Calculated properties

When Sb substituting for Mg in MgN₄WZn₂ (space group I4̄2m) (substitution level 1/5) is calculated with EV93, the total spin moment m_s of the cell is 0.996 Bohr magnetons and the largest single-site spin moment (m_max) is 0.206 Bohr magnetons.